Sc11Mg9Co4 (space group Cmmm) / r²SCAN / net magnetic moment 0.01 μB per atom
Ta2Cr2C3 (space group C2/m) / r²SCAN / net magnetic moment 0.00 μB per atom
Mn2RhPt (space group P4/mmm) / r²SCAN / net magnetic moment 0.00 μB per atom
Mn2ScZrS6 (space group R3) / r²SCAN / net magnetic moment 0.90 μB per atom